When an O atom (bonded to 2 Ga and 1 Zn; 3.17 Å from the defect) (the higher in coupling of 2 such) at an O vacancy (charge +2; the missing O was bonded to 1 In and 2 Ga; nearest metals In at 2.3 Å, Ga at 2.5 Å, Zn at 2.9 Å, Ga at 3.1 Å and Ga at 3.5 Å) in amorphous InGaZnO$_4$ with a low mass density of 5.53 g cm⁻³ is calculated with HSE06 on r2SCAN geometries (remark: such values missed their lab check; a learned potential made the glass), the ¹⁷O quadrupole coupling C_Q (eQV_zz/h) is 5.80 MHz.

We ran RPBE//rev-vdW-DF2 on scission of CH$_3$N* into CH$_2$N* and H* on the (011) face of PtSi terminated by Si (axes b < a < c) (remark: not checked against measurements; the surface itself rearranges) and found that its ΔE of reaction with adsorbates at infinite separation is -0.43 eV.

We ran r2SCAN+rVV10 on Cl adatom defect on a suspended 1T-ZrSe$_2$ monolayer (remark: depends on the cell's size; one charge is never the lowest in HSE06 (negative U); such values missed their lab check) and found that its ε(+/0) − E$_v$ is 0.06 eV, its E$_c$ − ε(+/0) is 0.78 eV and its (+1/0) charge transition level relative to the vacuum level is -5.93 eV.

When the reaction O-H* + Ru(tmm)(CO)3 → O-Ru(CO)3(tmm·H)* (Ru(tmm)(CO)3 = tricarbonyl(trimethylenemethane)ruthenium) at a full inhibitor layer of (dimethylamino)trimethylsilane (bound by SiMe3(NMe2) + H* → SiC3H9* + C2H7N; 3.0 per nm²), less one molecule per cell, on hydroxylated (-111) surface of monoclinic ZrO$_2$, with 4.5 bridging OH groups per nm² (surface cell area 1.33 nm²) is calculated with r2SCAN+rVV10, the reacting H···C separation at the transition state is 1.36 angstrom, the reacting Ru···O separation at the transition state is 2.09 angstrom, the reacting O···H separation at the transition state is 1.23 angstrom and the reacting Ru···C separation at the transition state is 3.26 angstrom.

We ran r2SCAN+rVV10 on one Ca atom on free-standing monolayer 1H-WS2 with one S vacancy in the upper face (where it lands from above) (remark: this method missed its lab check) and found that its out-of-plane position relative to the sheet center plane is 2.54 angstrom.

We ran r²SCAN on an O atom (bonded to 2 In and 1 Ga; 2.34 Å from the defect) at interstitial H (charge -1; as H on metal; nearest metals Ga at 1.6 Å, Ga at 2.1 Å, Ga at 3.1 Å, In at 3.2 Å and In at 3.2 Å) in amorphous In-Ga-Zn oxide (In:Ga:Zn = 3:1:1) (remark: not checked against measurements; a learned potential made the glass; usually not the lowest form at this charge; without the cell's charged background, about 0.2 eV higher per unit of positive charge; with the core hole its sign may differ) and found that its O 1s binding energy shift in the initial-state approximation, relative to the O mean in the pristine film is -0.33 eV and its defect-induced initial-state shift in the O 1s binding energy of the same atom is -0.22 eV.

We ran ωB97M-V//ωB97X-D3(BJ) on the gas-phase ion-pair formation e⁻ + SiF(OMe)3 → Si(OMe)3⁺ + F⁻ + e⁻ (remark: not checked against measurements) and found that its thermochemical threshold E$_{th}$(0 K) is 9.72 eV.

When the reaction H* + H* → H2(g) (recombinative desorption) at two neighbouring top atoms (N-H and N-H) on H-covered GaN(000-1) surface (three out of four top-layer atoms carry H, 1.05 nm² simulation cell) is calculated with r2SCAN+rVV10 (remark: this method missed its lab check on barriers; a lower path may exist; a spin crossing wasn't calculated; an unconfirmed saddle; its electronic state is in doubt), the reverse barrier from the adsorbed products is 0.68 eV.

We ran rev-vdW-DF2//r2SCAN+rVV10 on the reaction PH3(g) + H* → PH2* + H2(g) (exchange with a surface group; the molecule's H atom bonds to the surface group's H atom, and the rest of the molecule stays on the surface) at a surface P atom on H:In$_{0.5}$Ga$_{0.5}$P(001)-2×2 (one H per dimer, 1.28 nm² cell) (remark: not checked against measurements; one random arrangement of the alloy) and found that its activation barrier relative to the adsorbed state is 1.52 eV, its transition-state energy relative to the separated reactants is 1.18 eV, its reverse barrier from the adsorbed products is 0.80 eV and its E$_a$,overall incl. desorption (largest energy increase from any state to a later one) is 1.52 eV.

When the gas-phase dissociative ionization e⁻ + ZnMe2(NHMe2) → ZnMe(NHMe2) + CH3⁺ + 2 e⁻ is calculated with ωB97M-V//ωB97X-D3(BJ) (remark: not checked against measurements), the thermochemical threshold E$_{th}$(0 K) is 12.94 eV.

When pseudomorphic Cu/Ta(110) (1 monolayer) is calculated with r2SCAN+rVV10, the work function (WF) is 3.74 eV, the shortest distance between the first layer and substrate Ta atoms is 2.57 angstrom, the net atomic charge from Bader analysis, per first-layer atom is -0.35 e, the surface-layer spin moment per atom, magnitude, from Hirshfeld analysis is 0.00 Bohr magnetons and the top-layer d-band centroid relative to the Fermi energy is -2.87 eV.

We ran HSE06 on Cu5 S7 Sn2 [C2, monoclinic] (r2SCAN-relaxed structure, b < c < a) and found that its mean Fermi velocity v$_F$ is 3.72 ×10⁵ m/s.

When a substitutional copper impurity at the zinc site in zinc blende ZnS [F-43m, cubic] (lowest-energy configuration for each charge state) is calculated with DD-r2SCAN (remark: not checked against measurements), the diagonal component of the isotropic elastic dipole tensor, P$_{11}$ = P$_{22}$ = P$_{33}$ (charge state -1, E$_F$ at VBM, positive for lattice expansion) is -2.2 eV.

We ran r2SCAN+rVV10 on SiH4 adsorbed on graphite(0001) (coverage 0.77 per nm², intact) and found that its surface distortion energy is 0.00 eV, its adsorbate distortion energy is 0.00 eV, its interaction energy (E$_{int}$) of the distorted fragments, adsorbate and surface is -0.23 eV, its nonlocal vdW term of the adsorption energy is -0.14 eV, its adsorption-induced change in zero-point energy is 0.03 eV and its top harmonic vibrational wavenumber of the adsorbate is 2234 cm-1.

We ran ωB97M-V//ωB97X-D3(BJ) on gaseous TiCl2(StBu) (name: (tert-butanethiolato)dichlorotitanium) (remark: not checked against measurements) and found that its IP_ad is 7.69 eV.

When CH$_3$N(CH$_3$)CH$_2$C(CH$_3$)O adspecies on the Si termination of NiSi$_2$(111) is calculated with rev-vdW-DF2 (remark: this method missed its lab check), the adsorption energy ΔE$_{ads}$ (exothermic negative) is -1.90 eV and the formation energy referenced to gas-phase CH$_4$, H$_2$O, NH$_3$ and H$_2$ is 3.52 eV.

We ran TASK on O_i near the interfaces of the HfO$_2$/SiO$_2$/Si(001) stack (SiO$_2$/Si(001) interface 1 (upper Si face), 1.1 Å into the a-SiO$_2$, bound to 2 Si in the 0 charge state and 2 Si in the -2 state) (remark: one site in one model; one charge is only metastable; the defect moves or rebonds away from this site; not converged with the cell's size; its depth differs with its charge; the same calculation in HSE06 missed its lab check) and found that its thermodynamic transition level ε(0/-1) relative to the Si valence band maximum is 5.42 eV and its thermodynamic transition level ε(-1/-2) relative to the Si valence band maximum is -3.68 eV.

When carbon in an interstitial position in monoclinic HfO$_2$ (net magnetization 1 μB (q = -3), 0 μB (q = -4), metastable geometry for q = -3) is calculated with HSE06 (remark: one charge is never the lowest (negative U); the same atoms are lower as another defect), the ε(3−/4−) − E$_v$ is 3.88 eV and the E$_c$ − ε(3−/4−) is 1.84 eV.

We ran LC-ωPBE-D3(BJ)/SMD//B3LYP-D4 on the conversion of HF and Si(OH)(CH$_2$SiH$_3$)$_3$ to SiH$_3$(CH$_3$) and SiF(OH)(CH$_2$SiH$_3$)$_2$ in an aqueous medium (undissociated species, c = 1 mol/L, pure H2O as implicit solvent only) (remark: checked against only a few measurements; the continuum hydrates HF too weakly) and found that its reaction Gibbs energy Δ$_r$G at 25 °C is -126.8 kJ/mol.

When the Σ89 (850)[001] symmetric tilt grain boundary in fcc Cu is calculated with PBEsol (remark: not checked against measurements), the W$_{sep}$ is 3.08 J m-2.

When a complex of a substitutional phosphorus impurity at the silicon site and an oxygen-site vacancy in α-quartz SiO$_2$ (net magnetization 1 μB (q = +2), 0 μB (q = +1), metastable geometry for q = +1) is calculated with HSE06 (remark: from an extrapolated curve; such barriers missed their lab check, and real ones can be far lower), the classical e⁻ capture barrier (CCD curve crossing, q$_{initial}$ = +2) is 2.26 eV.

When the reaction CH3C(CH2)(CH3)N* → CH3C(CH3)N* + CH2* on Si-terminated Mo3Si(110) is calculated with optB88-vdW//rev-vdW-DF2 (remark: the same calculation in rev-vdW-DF2 missed its lab check), the forward barrier E$_a$,fwd, referenced to the adsorbed reactant is 1.34 eV.

We ran LDA on (Al, F)-codoped HfO$_2$ in the antipolar Pbca structure (3.12% cation and 1.56% anion substitution, respectively) (zero pressure, one Hf$_{31}$AlO$_{63}$F SQS) (remark: not checked against measurements) and found that its calculated band gap E$_g$ (counting any defect levels) is 4.20 eV.

When the reaction Si-H + HF → Si-F + H2 of one molecule with one Si-H bond in a-SiN:H with 20 at.% H (Si$_{44}$N$_{62}$H$_{26}$ model) (at one 1.49 Å Si–H bond selected for a low product energy, attacked Si coordinated by 1 H and 3 N, leaving H by 1 Si) is calculated with r2SCAN+rVV10 (remark: the glass is a bond-switching model), the ZPE correction to the energy of the reactant complex (relative to the isolated molecule and pristine glass) is 0.08 eV, the ΔZPE‡ relative to the separated gas molecule and glass host is -0.01 eV and the ΔE$_{ZPE}$ for the reaction of the free gas with the empty glass, with the by-product removed to the gas phase is -0.14 eV.

We ran PBE0-D3(BJ)/SMD//B3LYP-D4 on aqueous Si-O scission with HF as the etching species (Si(OH)$_3$-OSiH$_3$ cluster for SiO$_2$) (1 M etchant, 2 more waters treated explicitly, associative channel) (remark: this method missed its lab check) and found that its Gibbs energy of activation at 25 °C taken as the largest increase from the reactants or any preceding minimum is 63.3 kJ/mol and its per-bond log10 TST rate (rate in s⁻¹) for 1 M etchant at T = 25 °C is 1.7.

We ran r2SCAN+rVV10//rev-vdW-DF2 on SiH$_3$F adspecies on the Si termination of CoSi$_2$(111) (remark: the same calculation in rev-vdW-DF2 missed its lab check) and found that its adsorption energy ΔE$_{ads}$ (exothermic negative) is -0.26 eV and its formation energy E$_f$ with respect to gaseous HF, SiH$_4$ and H$_2$ is -1.41 eV.

We ran rev-vdW-DF2 on cyclo[BBB] adsorbed on Mo(321) and found that its sum of net atomic Bader charges over the adsorbate is -1.47 e, its Δφ on adsorption at 1.11 nm² per adsorbate is 0.26 eV and its top harmonic vibrational frequency of the adsorbed species is 995 cm-1.

We ran PBE0-D3(BJ)/SMD//B3LYP-D4 on Si–C bond cleavage by aqueous F⁻ in the low-k organosilicate cluster model Si(CH$_3$)$_2$(OH)-CH$_3$ (1 M etchant, +3 explicit H2O, direct reaction, no adduct formed) (remark: this method missed its lab check) and found that its G$_{rel}$ of the reactant complex (RC) at 25 °C, with the infinitely separated reactants set to zero is 24.4 kJ/mol, its Gibbs energy of the transition state relative to the separated reactants (Si-F forms, Si-C breaks and H transfer, 25 °C) is 172.8 kJ/mol and its product-complex free energy at 25 °C, referenced to the free reactants is -53.2 kJ/mol.

We ran PW6B95-D3(BJ)//ωB97X-D3(BJ) on the homogeneous gas reaction in which Ru(CO)$_3$ oxidatively adds N$_2$H$_4$ to afford Ru(NH$_2$)$_2$(CO)$_3$ (remark: the same calculation in ωB97M-V missed its lab check on transition metals' reaction enthalpies) and found that its enthalpy of reaction at 298 K is -222.4 kJ/mol.

We ran r²SCAN on an O atom (bonded to 3 In; 1.75 Å from the defect) at an O vacancy (charge +2; the missing O was bonded to 3 In; nearest metals In at 1.7 Å, In at 2.3 Å, In at 2.4 Å, In at 3.1 Å and In at 3.3 Å) in amorphous In-Ga-Zn oxide (In:Ga:Zn = 10:1:1) (remark: not checked against measurements; a learned potential made the glass; includes a lasting rearrangement of the glass; without the cell's charged background, about 0.2 eV higher per unit of positive charge; with the core hole its sign may differ) and found that its O 1s binding energy shift in the initial-state approximation, relative to the O mean in the pristine film is -0.01 eV and its defect-induced initial-state shift in the O 1s binding energy of the same atom is 0.38 eV.

When oxygen adatom on oxygen-precovered rhodium (111) (5.1 × 10¹⁴ preadsorbed atoms/cm²) (supercell area of 1.57 nm²) is calculated with RPBE//rev-vdW-DF2 (remark: the same calculation in rev-vdW-DF2 missed its lab check on clean surfaces; the clean surface's cell may differ in width), the adsorption energy difference from the bare surface (positive if weaker) is 0.56 eV.

When the etch step *Ti + *F → TiF(g) (the Ti is an adatom, and takes F from the terrace) on Ti(0001) with 0.8 F per nm² on its terrace (1.19 nm² cell) is calculated with transition-state theory on RPBE//r2SCAN+rVV10 (remark: not checked against measurements; a higher saddle may lie on the way; its electronic state is in doubt; r2SCAN+rVV10's magnetism here may be an artefact; the products lie above the transition state), the log10 of the first-order rate constant k (s⁻¹) for crossing the barrier at 25 °C is 5.5, the log10 of the first-order rate constant k (s⁻¹) for crossing the barrier at 250 °C is 8.6 and the log10 of the first-order rate constant k (s⁻¹) for crossing the barrier at 600 °C is 10.2.